DFT results

Within r2SCANh, Ag$_{3}$AuIn$_{2}$S$_{6}$O$_{24}$ in C2/m, #12 is found to have a formation energy from the elements of -1.26 eV/atom.

Tl2GeO3 in C2/c was studied in DFT-HSE06, where its calculated lowest direct bandgap equals 2.64 eV, its calculated SOC-corrected band gap equals 2.54 eV, its mass density equals 7.11 g/cc and its signed distance to the hull of all other phases (positive above) equals 30 meV per atom.

Within DFT-r2SCAN, the (10-14) surface of Ca2Pd6Si in R-3m is found to have a work function φ of 4.11 eV.

NiCoSi in Pnma, #62 was studied in DFT-r2SCAN, where its bulk modulus equals 227 GPa.

Neutral V$_{\mathrm{Se}}$ in AlMgSbSe in R3m, #160 (Se-rich) was studied in r2SCAN+rVV10, where its formation energy equals 4.23 eV.

ZnB6N6 in Cm was studied in DFT-r2SCAN, where its calculated bandgap equals 2.18 eV.

Within G0W0 from r2SCAN, Sm2OS2 in P21/c (remark: 4f levels left out) is found to have a minimum direct G0W0 band gap (r2SCAN starting point) of 4.08 eV and a r2SCAN-based G0W0 direct–fundamental gap difference of 0.13 eV.

K2Li6HfTe6 in R-3 was studied in r2SCAN+rVV10, where its mass density equals 4.37 g/cc and its cohesive energy (E$_{coh}$) equals 3.35 eV/atom.

Within r2SCANh, TlAg14In6Ga7O28 in P-3 is found to have a magnetic moment of 0.00 μ_B/atom.

Within DFT-r2SCAN, CuPrO$_{2}$ in P6$_{3}$/mmc, #194 is found to have a bulk modulus of 114 GPa.

Within DFT-HSE06, BiTb$_{3}$O$_{6}$ in Ia$\bar{3}$, #206 is found to have a mass density of 8.31 g/cc and a signed distance to the hull of all other phases (positive above) of 41 meV per atom.

Within DFT-PBEsol, In$_{2}$SeS$_{2}$ in Pbcn, #60 is found to have a bulk modulus of 73 GPa.

The (001) surface plane of ZnCu$_{4}$Ni in C2, #5 was studied in RPBE (remark: relaxed again to a volume 8% larger than its try's), where its adsorption energy of atomic hydrogen at the GGA-RPBE level equals -0.24 eV.

Within DFT-r2SCAN, GaZnMgSbN$_{4}$ in Pc, #7 is found to have a magnetic moment of 0.00 μ_B/atom.

TaZnAsO$_{6}$ in P312, #149 was studied in DFT-r2SCAN, where its average volume per atom equals 10.8 Å^3/atom.

BeZnS$_{2}$ in Pna2$_{1}$, #33 was studied in DFT-r2SCAN, where its formation energy from the elements equals -1.09 eV/atom.

Mo$_{5}$Bi$_{2}$O$_{18}$ in C2, #5 was studied in r2SCAN+rVV10, where its formation energy from the elements equals -1.92 eV/atom.

GaTaIr$_{2}$ in I4/mmm, #139 was studied in DFT-r2SCAN, where its magnetic moment equals 0.00 μ_B/atom.

PbMg2O4 in Pnma was studied in DFT-HSE06, where its calculated lowest direct bandgap equals 2.18 eV and its calculated SOC-corrected band gap equals 2.20 eV.

CuGaGe2P4 in I-42m was studied in HSE06+D3, where its calculated bandgap equals 0.83 eV.

H$_{\mathrm{i}}$ in VAcO$_{4}$ in P2$_{1}$/c, #14 was studied in r2SCAN, against HSE06's band edges, where its donor ionization energy equals 1.44 eV, its acceptor ionization energy equals 4.85 eV, its trap depth of the deepest defect level, relative to the nearest band edge equals 1.44 eV and its formation energy of H_i⁺ at the VBM relative to H$_{2}$ gas equals -2.34 eV.

Ru$_{2}$FeTa in Fm$\bar{3}$m, #225 was studied in DFT-r2SCAN, where its magnetic moment equals 1.19 μ_B/atom.

Within DFT-r2SCAN, the (10$\bar{1}$1) surface plane of Sr$_{4}$Ga$_{6}$O$_{14}$ in R3m, #160 (remark: may be polar) is found to have a specific surface energy of 1.05 J/m^2.

Interstitial H in SiB3 in Imma was studied in r2SCAN, against HSE06's band edges, where its donor ionization energy equals 0.48 eV, its acceptor ionization energy equals 1.70 eV, its trap depth of the deepest defect level, relative to the nearest band edge equals 0.48 eV and its formation energy of H_i⁺ at the VBM relative to H$_{2}$ gas equals 0.33 eV.

In$_{3}$Mg$_{20}$Sr$_{6}$ in R$\bar{3}$m, #166 was studied in DFT-r2SCAN, where its calculated bandgap equals 0.00 eV.

Ni$_{8}$Sr$_{3}$CsGe$_{2}$As$_{6}$ in P4/mmm, #123 was studied in DFT-r2SCAN, where its specific surface energy of the easiest face in its most favourable termination equals 0.22 J/m^2 and its work function of the most stable termination of the lowest-energy surface equals 2.01 eV.

Within DFT-r2SCAN, the (10$\bar{1}$2) surface plane of Co$_{3}$Sc$_{2}$Si in P6$_{3}$/mmc, #194 is found to have a work function φ of 3.14 eV.

CaSn3F12 in P-1 was studied in DFT-r2SCAN, where its shear modulus G equals 11 GPa and its Young modulus equals 25 GPa.

Within DFT-HSE06, Ra2BaTe3 in P-3m1 is found to have a calculated bandgap of 2.49 eV.

SnPbTa$_{6}$Zr$_{3}$C$_{7}$ in P3m1, #156 was studied in DFT-r2SCAN, where its formation energy from the elements equals -0.68 eV/atom.

Within DFT-HSE06, SnIr$_{2}$ZrSb$_{2}$ in P$\bar{4}$m2, #115 is found to have a calculated bandgap of 0.00 eV.

NiSi in Pmmn, #59 was studied in DFT-r2SCAN, where its magnetic moment equals 0.00 μ_B/atom.